First-principles data

Crystal & System & Theory & Remark & Log10 of the net rate per site in s⁻¹, ignoring competing reactions (150 °C) & Log10 of the net rate per site in s⁻¹, ignoring competing reactions (250 °C) & Log10 of the net rate per site in s⁻¹, ignoring competing reactions (350 °C) \\
\hline
a-HfO2 with a surface OH coverage of 6.7 per nm² & reaction O-[C3H9Si]* + ZrCp(NMe2)3 → O-Zr(C5H5)(NMe2)2* + [C3H9Si]NMe2 (ZrCp(NMe2)3 = (cyclopentadienyl)tris(dimethylamido)zirconium) at a full inhibitor layer of (dimethylamino)trimethylsilane (bound by SiMe3(NMe2) + H* → SiC3H9* + C2H7N; 2.5 per nm²), less one molecule per cell,, 1.19 nm² cell, gas at 10 Pa & transition-state theory on optB88-vdW//r²SCAN+rVV10 & not checked against measurements; from a constrained structure, not a true saddle; one patch of a glass that a learned potential made; with estimated vibrations & -13.6 & -11.3 & -10.5 \\